Simulation summary

Compound  Symmetry  Case  Method  ΔEf [eV/atom]  experiment
Sc3SbTe2  R3m  non-spin-polarized  r²SCAN+rVV10  -1.3  -
CuMg5O6  C2/m  -  r2SCAN  -2.6  -
CrP2 (chromium diphosphide)  C2/m  -  r2SCAN  -0.3  -
LiFeSi3O8  P-1  -  r²SCAN+U  -2.7  -
YbRe3O12  P6_3/m  -  r2SCAN  -2.1  -
defect chalcopyrite cadmium thioaluminate  I-4  -  HSE06  -1.1  -
PdSi26C27  F-43m  -  r²SCANh  -0.2  -
Sn2SeBr2  R-3m  -  optB86b-vdW  -0.6  -
Rb2K2OBr2  I4/mmm  -  r²SCAN+rVV10  -1.7  -
Ag16Hg7TiSn8Se32  Cm  -  r²SCAN+rVV10  -0.3  -
Cu2CdSnTe2Se2  C2  -  r²SCAN+rVV10  -0.3  -
chalcopyrite AgGaSe2  I-42d  -  HSE06  -0.6  formation enthalpy -239.4 kJ/mol, or -0.6203 eV/atom (298 K, EMF)
IrSb2  Pa-3  -  r2SCAN  -0.3  -
TiTe4  P4/mcc  -  r2SCAN  -0.5  -
Tm7TiTa8C16  P-1  -  PBEsol  -0.7  -
La2Ni3  P2_1/c  non-spin-polarized  r2SCAN  -0.3  -
WPt2  Immm  -  r2SCAN  -0.3  -
MnCo7Si16  Fm-3m  no spin  r2SCAN  -0.3  -
La2NbO5  C2/m  -  HSE06  -3.3  -
La4P3S  Cmmm  -  r²SCAN+rVV10  -2.0  -
cubic Zn2Ti3O8  -  -  HSE06  -2.7  -
BaLa2O4  Fd-3m  -  r2SCAN  -3.4  -
Mg4NiCu  P6_222  -  r2SCAN  -0.1  -
ScPdZn  Cmcm  -  r2SCAN  -0.7  -